Simulation summary

Compound; Space group; Method; Remark; Result
La3Zn2Si; Cmmm; PET-OMat-S (machine-learned potential); -; "Hill-averaged shear modulus GH 23.28 GPa; E_Hill 60.59 GPa; νH 0.301; isotropic aggregate VP 3.674 km/s; transverse wave speed cT in a polycrystalline solid 1.959 km/s; Debye temperature derived from elastic moduli 219.2 K"
GeMgN₂; No. 166; PET-MAD-S 1.6 (machine-learned potential); doubtful: the cell is unstable against strain in DFT; "Hill-averaged shear modulus GH 26.55 GPa; E_Hill 72.43 GPa; elastic stiffness c11 138.3 GPa; elastic stiffness c12 39.85 GPa; elastic stiffness c13 33.10 GPa; elastic stiffness c33 378.3 GPa"